Calculations on Hf2PtZn [Amm2] with DFT (r2SCAN) yield an imaginary part of the dielectric constant due to interband transitions at 3 eV of 10 and an imaginary part of the dielectric constant due to interband transitions at 5 eV of 10.
With DFT (r2SCAN), we obtain for Sc3AsP2 [Pnma] an imaginary part of the dielectric constant due to interband transitions at 0.5 eV of 3.0, an imaginary part of the dielectric constant due to interband transitions at 0.75 eV of 0.72, an imaginary part of the dielectric constant due to interband transitions at 1 eV of 4.1, an imaginary part of the dielectric constant due to interband transitions at 1.25 eV of 15, an imaginary part of the dielectric constant due to interband transitions at 1.5 eV of 16 and an imaginary part of the dielectric constant due to interband transitions at 2 eV of 14.
With DFT (r2SCAN), we obtain for LaNi4Pd [Cmmm] an imaginary part of the dielectric constant due to interband transitions at 0.5 eV of 56, an imaginary part of the dielectric constant due to interband transitions at 0.75 eV of 43, an imaginary part of the dielectric constant due to interband transitions at 1 eV of 39, an imaginary part of the dielectric constant due to interband transitions at 1.25 eV of 34, an imaginary part of the dielectric constant due to interband transitions at 1.5 eV of 29 and an imaginary part of the dielectric constant due to interband transitions at 2 eV of 22.
Calculations on Sc2RhGa [P4/mmm] with DFT (r2SCAN) yield an imaginary part of the dielectric constant due to interband transitions at 3 eV of 11 and an imaginary part of the dielectric constant due to interband transitions at 5 eV of 11.
With DFT (r2SCAN), we obtain for Mo2AlC [R3m] an imaginary part of the dielectric constant due to interband transitions at 3 eV of 12 and an imaginary part of the dielectric constant due to interband transitions at 5 eV of 9.8.
With DFT (r2SCAN), we obtain for Er5Si3 [P63/mcm] an imaginary part of the dielectric constant due to interband transitions at 0.5 eV of 26, an imaginary part of the dielectric constant due to interband transitions at 0.75 eV of 22, an imaginary part of the dielectric constant due to interband transitions at 1 eV of 17, an imaginary part of the dielectric constant due to interband transitions at 1.25 eV of 18, an imaginary part of the dielectric constant due to interband transitions at 1.5 eV of 19 and an imaginary part of the dielectric constant due to interband transitions at 2 eV of 18.
With DFT (r2SCAN), we obtain for TiNb14In [P4/mmm] an imaginary part of the dielectric constant due to interband transitions at 0.5 eV of 122, an imaginary part of the dielectric constant due to interband transitions at 0.75 eV of 68, an imaginary part of the dielectric constant due to interband transitions at 1 eV of 57, an imaginary part of the dielectric constant due to interband transitions at 1.25 eV of 41, an imaginary part of the dielectric constant due to interband transitions at 1.5 eV of 32 and an imaginary part of the dielectric constant due to interband transitions at 2 eV of 21.
Calculations on Cu3As [I-43d] with DFT (r2SCAN) yield an imaginary part of the dielectric constant due to interband transitions at 0.5 eV of 93, an imaginary part of the dielectric constant due to interband transitions at 0.75 eV of 45, an imaginary part of the dielectric constant due to interband transitions at 1 eV of 42, an imaginary part of the dielectric constant due to interband transitions at 1.25 eV of 30, an imaginary part of the dielectric constant due to interband transitions at 1.5 eV of 23 and an imaginary part of the dielectric constant due to interband transitions at 2 eV of 19.
Calculations on ordered Sc3SiTe1.5Se0.5 [C2/m] with DFT (r2SCAN) yield an imaginary part of the dielectric constant due to interband transitions at 0.5 eV of 8.5, an imaginary part of the dielectric constant due to interband transitions at 0.75 eV of 4.4, an imaginary part of the dielectric constant due to interband transitions at 1 eV of 6.2, an imaginary part of the dielectric constant due to interband transitions at 1.25 eV of 11, an imaginary part of the dielectric constant due to interband transitions at 1.5 eV of 14 and an imaginary part of the dielectric constant due to interband transitions at 2 eV of 12.
Calculations on La2MgGa3Al4 [P-4m2] with DFT (r2SCAN) yield an imaginary part of the dielectric constant due to interband transitions at 3 eV of 21 and an imaginary part of the dielectric constant due to interband transitions at 5 eV of 6.7.
Calculations on Y2ScSi2 [P4/mbm] with DFT (r2SCAN) yield an imaginary part of the dielectric constant due to interband transitions at 0.5 eV of 22, an imaginary part of the dielectric constant due to interband transitions at 0.75 eV of 17, an imaginary part of the dielectric constant due to interband transitions at 1 eV of 18, an imaginary part of the dielectric constant due to interband transitions at 1.25 eV of 25, an imaginary part of the dielectric constant due to interband transitions at 1.5 eV of 20 and an imaginary part of the dielectric constant due to interband transitions at 2 eV of 17.
With DFT (r2SCAN), we obtain for SrRh2InSi [P4/nmm] an imaginary part of the dielectric constant due to interband transitions at 3 eV of 10 and an imaginary part of the dielectric constant due to interband transitions at 5 eV of 4.3.
With DFT (r2SCAN), we obtain for Y2PdSn3 [Cm] an imaginary part of the dielectric constant due to interband transitions at 0.5 eV of 86, an imaginary part of the dielectric constant due to interband transitions at 0.75 eV of 53, an imaginary part of the dielectric constant due to interband transitions at 1 eV of 37, an imaginary part of the dielectric constant due to interband transitions at 1.25 eV of 30, an imaginary part of the dielectric constant due to interband transitions at 1.5 eV of 23 and an imaginary part of the dielectric constant due to interband transitions at 2 eV of 23.
Calculations on La4BiSb2Te [P2/m] with r2SCAN+rVV10 yield an imaginary part of the dielectric constant due to interband transitions at 0.5 eV of 1.7, an imaginary part of the dielectric constant due to interband transitions at 0.75 eV of 0.45, an imaginary part of the dielectric constant due to interband transitions at 1 eV of 0.50, an imaginary part of the dielectric constant due to interband transitions at 1.25 eV of 2.5, an imaginary part of the dielectric constant due to interband transitions at 1.5 eV of 5.4 and an imaginary part of the dielectric constant due to interband transitions at 2 eV of 8.8.
With DFT (r2SCAN), we obtain for LaNiPdGe2 [P4/nmm] an imaginary part of the dielectric constant due to interband transitions at 0.5 eV of 64, an imaginary part of the dielectric constant due to interband transitions at 0.75 eV of 43, an imaginary part of the dielectric constant due to interband transitions at 1 eV of 28, an imaginary part of the dielectric constant due to interband transitions at 1.25 eV of 24, an imaginary part of the dielectric constant due to interband transitions at 1.5 eV of 16 and an imaginary part of the dielectric constant due to interband transitions at 2 eV of 13.
With DFT (r2SCAN), we obtain for Mg2NiIn2 [I41/amd] an imaginary part of the dielectric constant due to interband transitions at 3 eV of 10 and an imaginary part of the dielectric constant due to interband transitions at 5 eV of 3.3.
Calculations on La2SnN [Cccm] with r2SCAN+rVV10 yield an imaginary part of the dielectric constant due to interband transitions at 3 eV of 10 and an imaginary part of the dielectric constant due to interband transitions at 5 eV of 6.0.
With DFT (r2SCAN), we obtain for Co8MnS8 [Fm-3m] an imaginary part of the dielectric constant due to interband transitions at 3 eV of 7.4 and an imaginary part of the dielectric constant due to interband transitions at 5 eV of 3.3.
With DFT (r2SCAN), we obtain for SrPd3Ga9 [C2/m] an imaginary part of the dielectric constant due to interband transitions at 0.5 eV of 123, an imaginary part of the dielectric constant due to interband transitions at 0.75 eV of 78, an imaginary part of the dielectric constant due to interband transitions at 1 eV of 58, an imaginary part of the dielectric constant due to interband transitions at 1.25 eV of 50, an imaginary part of the dielectric constant due to interband transitions at 1.5 eV of 41 and an imaginary part of the dielectric constant due to interband transitions at 2 eV of 28.
Calculations on Li4AgGaAl2 [P-4m2] with DFT (r2SCAN) yield an imaginary part of the dielectric constant due to interband transitions at 3 eV of 20 and an imaginary part of the dielectric constant due to interband transitions at 5 eV of 4.2.
Calculations on AuSc6Se3S2 [C2/m] with DFT (r2SCAN) yield an imaginary part of the dielectric constant due to interband transitions at 0.5 eV of 43, an imaginary part of the dielectric constant due to interband transitions at 0.75 eV of 41, an imaginary part of the dielectric constant due to interband transitions at 1 eV of 35, an imaginary part of the dielectric constant due to interband transitions at 1.25 eV of 29, an imaginary part of the dielectric constant due to interband transitions at 1.5 eV of 19 and an imaginary part of the dielectric constant due to interband transitions at 2 eV of 9.0.
With r2SCAN+rVV10, we obtain for Sr2NiP [R3m] an imaginary part of the dielectric constant due to interband transitions at 0.5 eV of 23, an imaginary part of the dielectric constant due to interband transitions at 0.75 eV of 29, an imaginary part of the dielectric constant due to interband transitions at 1 eV of 11, an imaginary part of the dielectric constant due to interband transitions at 1.25 eV of 9.0, an imaginary part of the dielectric constant due to interband transitions at 1.5 eV of 6.0 and an imaginary part of the dielectric constant due to interband transitions at 2 eV of 9.3.
With DFT (r2SCAN), we obtain for Pd2Pt2Cu [Immm] an imaginary part of the dielectric constant due to interband transitions at 0.5 eV of 153, an imaginary part of the dielectric constant due to interband transitions at 0.75 eV of 92, an imaginary part of the dielectric constant due to interband transitions at 1 eV of 63, an imaginary part of the dielectric constant due to interband transitions at 1.25 eV of 50, an imaginary part of the dielectric constant due to interband transitions at 1.5 eV of 35 and an imaginary part of the dielectric constant due to interband transitions at 2 eV of 20.
With DFT (r2SCAN), we obtain for Zn5Ga2Al12 [Immm] an imaginary part of the dielectric constant due to interband transitions at 0.5 eV of 194, an imaginary part of the dielectric constant due to interband transitions at 0.75 eV of 81, an imaginary part of the dielectric constant due to interband transitions at 1 eV of 42, an imaginary part of the dielectric constant due to interband transitions at 1.25 eV of 26, an imaginary part of the dielectric constant due to interband transitions at 1.5 eV of 21 and an imaginary part of the dielectric constant due to interband transitions at 2 eV of 42.